Simulation summary

ZrSi2-type LuGe2, monocrystalline with (101) top facet, current flow along [10-1], zero surface specularity by r²SCAN + a Boltzmann size-effect model (remark: not checked against measurements; its bulk resistivity comes from a calculation that missed its lab check) → resistivity at 295 K for a film thickness of 5 nm 28.5 μΩ-cm, resistivity at 295 K for a film thickness of 10 nm 23.9 μΩ-cm, resistivity at 295 K for a film thickness of 20 nm 21.5 μΩ-cm
amorphous InGaZnO4 with 6.9 OH per nm², reaction O-H* + MoO2Cl2 → O-MoOCl2(OH)*, 1.16 nm² cell by ωB97M-V//r²SCAN+rVV10 (remark: r2SCAN+rVV10 missed its lab check on barriers; a lower path may exist; one patch of a glass that a learned potential made; the adsorbed molecule has a nearly broken bond; the slab has a lower form) → activation barrier from the adsorbed state 0.91 eV
a-InGaZnO (In:Ga:Zn = 2:1:1), O atom (bonded to 2 Ga and 2 Zn; 2.92 Å from the defect) at an O vacancy holding one H (charge -1; as H on metal; the missing O was bonded to 2 Ga and 1 Zn; nearest metals Ga at 1.7 Å, Ga at 1.9 Å, Zn at 2.4 Å, Ga at 2.6 Å and Ga at 3.7 Å) by LAK on r²SCAN geometries (remark: such values missed their lab check; a learned potential made the glass; the structure isn't a minimum in HSE06; metals trap two of the electrons, and in HSE06 such forms are almost never as stable as charge +1) → ¹⁷O quadrupole coupling constant (C_Q) -3.35 MHz
gaseous TiCl3(OtBu) by PBE0-D3(BJ) → magnitude of the dipole moment 4.39 D, HOMO energy, E_HOMO -8.91 eV, calculated E_LUMO − E_HOMO 6.17 eV, vibrational zero-point energy 341.8 kJ mol⁻¹, standard molar entropy S°_m(298 K) 485 J/(mol K), harmonic frequency of the mode with the highest IR intensity 1098 1/cm
gas-phase reaction Ni(dmap)2 + H2O → Ni(OH)(dmap) + Hdmap, dmap: 1-dimethylamino-2-propoxo by CCSD(T)//PBE0-D3(BJ) (remark: not checked against measurements; a ground state's spin is unsure) → ΔH(298 K) of reaction 125.6 kJ mol⁻¹
a-InGaZnO (In:Ga:Zn = 2:2:1), Zn atom (neighbours O at 1.94, 1.97, 1.98 and 2.00 Å; nearest metal Zn at 2.94 Å; 2.9 Å from the defect) at interstitial H (charge 0; as H on metal; nearest metals Zn at 2.0 Å, Zn at 2.1 Å, Ga at 2.8 Å, Zn at 2.9 Å and Ga at 3.0 Å) by LAK on r²SCAN geometries (remark: a learned potential made the glass; this form is never the stable one in HSE06) → s-orbital spin population in the atom's PAW sphere -0.001 electrons, on-site p spin magnetisation within the PAW radius -0.001 electrons, d spin density integrated over the atom's PAW sphere 0.000 electrons
D022 titanium trialuminide, D0_22 structure by RPBE + Boltzmann transport (remark: the same calculation in r2SCAN missed its lab check) → phonon-limited electron mean free path at 295 K along the a axis, calculated as ρλ divided by the phonon-limited resistivity 13.7 nm, λc at 295 K, electron mean free path from (ρλ)_c/ρph,c 13.6 nm, electron mean free path along [100], weighted by contribution to the current, at 295 K 14.7 nm, current-weighted electron mean free path along the c axis at 295 K 14.0 nm
β-silicon nitride, Fe_{Si} defect, charge -1, spin 5/2, about Cs symmetry, nucleus: N with 2 Si at 1.68 Å and 1 Fe at 1.89 Å, 1.89 Å from the atom with the most spin, mean of 2 alike by DD-PBE0 on HSE06 geometries → isotropic ¹⁴N hfcc 3.78 MHz, b(¹⁴N) in A∥ = a + 2b -0.77 MHz, ¹⁴N NQCC -1.23 MHz, Voronoi spin population of the atom 0.161 electrons
gas-phase dissociative ionization e⁻ + Ru(C6H6)(cod) → Ru(cod) + C6H6⁺ + 2 e⁻, cod: 1,5-cyclooctadiene by PBE0-D3(BJ)//ωB97X-D3(BJ) (remark: not checked against measurements) → thermochemical threshold Eth(0 K) 11.45 eV
a-SiO2 with a surface OH coverage of 4.1 per nm², tetrakis(dimethylamido)hafnium adsorbed on a full inhibitor layer of bis(dimethylamino)dimethylsilane (bound by SiMe2(NMe2)2 + H* → SiC4H12N* + C2H7N; 2.1 per nm²), less one molecule per cell,, simulation cell cross-section 1.45 nm² by r²SCAN+rVV10 (remark: one patch of a glass that a learned potential made; the reference layer relaxed to a lower form; the slab has a lower form) → closest approach of the molecule's H to any surface O atom 2.40 Å, vertical distance of the precursor's Hf above the undisturbed layer's highest heavy atom 0.4 Å, Bader net charge of the adsorbate 0.02 e
a-Ta2O5 with a surface OH coverage of 4.7 per nm², reaction C3H9OSi* + H2O → C3H10OSi + OH* at a full inhibitor layer of (dimethylamino)trimethylsilane (bound by SiMe3(NMe2) + H* → SiC3H9* + C2H7N; 3.9 per nm²), in-plane cell area 1.27 nm², pressure of the gas 10 Pa by transition-state theory on r²SCAN+rVV10 (remark: this method missed its lab check on layers' densities and losses; one patch of a glass that a learned potential made; the slab has a lower form) → Arrhenius activation energy of the reaction from the adsorbed state at 250 °C 0.83 eV, log10 of the pre-exponential factor for the reaction from the adsorbed state in s⁻¹ at 250 °C 13.3, log10 of the rate constant from the adsorbed state in s⁻¹ at 250 °C 5.4, log10 of the reverse rate constant in s⁻¹ at 250 °C 8.5, −kB d ln k_des/d(1/T) of the gaseous product at 250 °C 0.93 eV, log10 of the pre-exponential factor for product desorption in s⁻¹ at 250 °C 19.6
adsorbate-free Ir(111), C atom (bonded to 3 C, and to Ir of the surface) of intact adsorbed (1,3-cyclohexadiene)(methylcyclopentadienyl)iridium, θ = 0.98 nm⁻² by PBEsol ΔSCF on r²SCAN+rVV10 geometries (remark: not checked against measurements; partly dissociated, with a bond stretched by over 18%) → core-level C 1s binding-energy shift (relative to C bonded to 3 C and Ir in gaseous Ir(MeCp)(chd), after adding the adsorbate-free surface's work function) -0.23 eV